{"formula": "reaction Ru(cymene)* → Ru* + cymene* on Ru(10-11)", "case": "cymene: p-cymene", "xc": "harmonic transition-state theory on RPBE//rev-vdW-DF2", "remark": "the path may rise further; only an estimate, as no saddle converged", "base-10 logarithm of the forward reaction rate constant in s⁻¹ at 200 °C": -2.4, "base-10 logarithm of the forward reaction rate constant in s⁻¹ at 300 °C": 0.3, "base-10 logarithm of the forward reaction rate constant in s⁻¹ at 400 °C": 2.3, "lg(k_rev/s⁻¹) at 300 °C, site-normalised, unit coverages": 3.2}
{"formula": "decomposition of surface-bound MoO₂Cl₂ to surface-bound MoO₂Cl and chlorine adatom on Mo(110)", "xc": "harmonic transition-state theory on optB88-vdW//rev-vdW-DF2", "remark": "the same calculation in rev-vdW-DF2 missed its lab check on barriers; it probably has a faster way to split", "base-10 logarithm of the forward reaction rate constant in s⁻¹ at 200 °C": 7.7, "base-10 logarithm of the forward reaction rate constant in s⁻¹ at 300 °C": 8.5, "base-10 logarithm of the forward reaction rate constant in s⁻¹ at 400 °C": 9.1, "lg(k_rev/s⁻¹) at 300 °C, site-normalised, unit coverages": 5.0, "common logarithm of the reaction probability per molecule striking the surface from the gas at 300 °C": 0.0}